First-principles data

Task: estimate the r²SCAN result for the Ca-Rh-In compound CaRhIn₅ (space group P4/mmm).
Answer: reflectivity (450 nm) 63 %, reflectivity (550 nm) 66 %, reflectivity (633 nm) 67 % and reflectivity (650 nm) 67 %

Q: What does r²SCAN give for MgPtGe (space group Pnma)?
A: The reflectivity (450 nm) is 51 %, the reflectivity (550 nm) is 50 %, the reflectivity (633 nm) is 59 % and the reflectivity (650 nm) is 61 %.

Task: estimate the r²SCAN result for the Zn-Ga-Al compound ZnGa₅Al₄ (space group I4).
Answer: reflectivity (450 nm) 86 %, reflectivity (550 nm) 87 %, reflectivity (633 nm) 87 % and reflectivity (650 nm) 87 %

Q: What does r²SCAN give for PdPt9Cu2 (space group P4/mmm)?
A: The reflectivity (450 nm) is 68 %, the reflectivity (550 nm) is 75 %, the reflectivity (633 nm) is 76 % and the reflectivity (650 nm) is 76 %.